Computed values

Formula  Space group  System  Functional  Remark  Result
SrAl6Zn4  P-6m2  -  HISS  doubtful  density of states within about 0.4 eV of the Fermi energy 0.289 states/eV per atom
trigonal AlB$_{7}$P$_{6}$As$_{2}$  P3m1, trigonal  -  SCAN  -  density of states within about 0.4 eV of the Fermi energy 0.143 states/eV per atom
orthorhombic Al$_{5}$N$_{3}$PAs  C222, orthorhombic  -  PBEsol  -  density of states within about 0.4 eV of the Fermi energy 0.056 states/eV per atom; relative energy E$_{rel}$ (reference: Imm2 ordering) -0.443 meV per atom
mu-Mo$_{6}$Co$_{7}$  -  4.5 GPa  N12  -  density of states within about 0.4 eV of the Fermi energy 1.215 states/eV per atom; spin polarisation near the Fermi level -4.39 %; largest local spin magnetic moment μ$_{spin}$ 0.794 μB